Computed values

We ran r²SCAN on HSE06 geometries on the W$_\text{Hf}$–La$_\text{Hf}$ center in monoclinic hafnium oxide (spin-3/2 center with charge -2 and roughly C1 symmetry) and found that its net spin on all the Hf atoms is 0.14 electrons, its net spin on all the La atoms is 0.01 electrons, its net spin on all the O atoms is 0.67 electrons and its net spin on all the W atoms is 2.18 electrons.